Simulation summary

Task: estimate the r²SCAN, at 300 K with vibrations result for B4Ir6La [P6/mmm, #191].
Answer: equilibrium volume at 300 K (r2SCAN + phonons) 14.47 Å^3/atom

Task: estimate the r2SCAN meta-GGA result for N2ScTi2 [C2/m, #12].
Answer: formation energy from the elements -1.67 eV/atom

Q: What does isotropic Eliashberg theory in PBEsol give for Sc2Ni2In [P4/mbm]?
A: The T_c (isotropic Migdal–Eliashberg) is 0.0 K.

Task: estimate the r²SCAN+rVV10, with independent particles result for PdSe6Ti3 [R-3, #148].
Answer: film k at 365 nm 1.91 and film RI at 365 nm 2.57

Q: What does r²SCAN+rVV10 give for Ge(SO4)2 [C2/c]?
A: The calculated smallest valence-to-conduction band separation at the same k-point is 4.85 eV.

Task: estimate the r²SCAN+D4 result for TaSe5 [Cmcm].
Answer: magnetic moment 0.00 μB per atom

Task: estimate the r²SCAN+rVV10 result for In4Se [I4/m, #87].
Answer: formation energy from the elements -0.15 eV/atom

Task: estimate the r²SCAN with independent particles and HSE06's gap, where absorption reaches 1 per μm result for A-lanthanum sesquioxide (remark: by direct transitions alone, 0.36 eV above the indirect gap).
Answer: E(α = 1 μm⁻¹) 5.64 eV

Q: What does r2SCAN meta-GGA give for rh-diindium trioxide?
A: The highest AO figure of merit for longitudinal acoustic waves is 4.35 10⁻¹⁵ s³/kg, the maximum Brillouin figure of merit n⁷p²/(ρv) is 168.3 10⁻⁹ m² s/kg, the pressure coefficient of the mean refractive index is -4.96 10⁻³ per GPa and the maximum stress-optic constant C is 4.46 per TPa.

Task: estimate the r²SCAN+rVV10 result for HgZn3Te4 [P-43m].
Answer: magnetic moment 0.00 μB per atom

Q: What does DD-r²SCANH with spin-orbit coupling give for ordered InAs0.875P0.125 [F-43m, #216]?
A: The calculated bandgap energy is 0.46 eV.

Q: What does r2SCAN meta-GGA give for Cu2InY2 [P4/mbm, #127]?
A: The line resistivity at 8 nm linewidth and 300 K (square cross-section, r2SCAN with any spin-orbit coupling correction) is 33.7 μΩ cm, the Drude relaxation time at 300 K (r2SCAN, with any spin-orbit correction) is 7.3 fs, the phonon contribution to the resistivity at 77 K from Ziman's formula with the r2SCAN functional and any spin-orbit coupling (SOC) correction is 8.22 μΩ cm, the ħω_p (r2SCAN, incl. any SOC correction) is 3.96 eV, the r2SCAN phonon-limited temperature coefficient of resistivity α at 300 K with any correction for spin-orbit coupling is 0.349 % per K and the ρ_max/ρ_min over directions (r2SCAN, SOC-corrected where applicable) is 1.89.